DFT results

| formula | space group | functional | result |
|---|---|---|---|
| La4SiPTe2 | P2/m, #10 | r2SCAN+rVV10 | λ at the reflectance dip 630 nm; dip reflectivity R_dip 26 % |
| NiB4 | Cm | r²SCAN | plasma frequency 2.36 eV; root mean square (RMS) electron velocity on the Fermi surface 2.80 ×10⁵ m/s; electrical resistivity times electron MFP 28.3 ×10⁻¹⁶ Ω m²; minimum plasma frequency 2.09 eV; Drude plasma energy (maximum over directions) 2.54 eV; best-axis ρλ 24.6 ×10⁻¹⁶ Ω m² |
| NiGa2GeO6 | C2/c, #15 | r2SCAN+U | effective mass of electrons in the [10−1] direction 0.28 m0; m_e* (27° from c*) 0.30 m0; effective mass of electrons along the crystallographic b axis 0.32 m0 |
| Sr3Co3O8 | Cm | r2SCAN+U | Co 3d orbital occupancy per atom 6.8; occupied Co 3d band center relative to the valence band maximum -4.99 eV; O 2p orbital occupancy per atom 5.2; occupied O 2p band center relative to the valence band maximum -2.75 eV |
| YMgRh2Si2 | P-3m1 | r²SCAN | bare conduction-electron plasma energy E_p 4.91 eV; smallest principal Drude plasma energy ħω_p 4.07 eV; energy of the lowest plasmon mode 16.77 eV; absorptance averaged over the solar spectrum in the opaque limit 47 %; luminous transmittance of a 10 nm thick film 31 %; spectral extent of optical hyperbolicity 0.00 eV |
| BaCa2Ag3 | P4/mmm, #123 | r²SCAN | L* value 76; a* 0.00; CIELAB b* -7; C* value in CIELAB color space 7 |
| TiCrRuAl | F-43m | r²SCAN | E_f -0.6 eV per atom |
| Mg5Ni | C2/m, #12 | r²SCAN | V_zz at the Ni nucleus -1.23 ×10²¹ V/m²; η_Q(Ni) 0.73; modulus of the nickel nuclear quadrupole coupling e²Qq/h 4.84 MHz; frequency of the uppermost Ni NQR line 2.62 MHz |
| CuSb2 | P-3m1 | r2SCAN+rVV10 | mean Bader effective charge Q_B of Cu -0.20 e; mean Bader effective charge Q_B of Sb 0.10 e |
| CeGd2TaO7 | Cmcm, #63 | r2SCAN+U shifted to the HSE06 gap | a-axis refractive index at 589 nm 2.08; refractive index n_b at 589 nm 2.06; refractive index n_c at 589 nm 2.03 |
| NaPt3O4 | Pm-3n, #223 | r²SCAN | λ at the reflectance dip 440 nm; dip reflectivity R_dip 25 % |
| Co4Ni5 | I4/m | r²SCAN | average volume of cobalt atoms by Bader partitioning 10.5 Å^3; average volume of nickel atoms by Bader partitioning 10.9 Å^3 |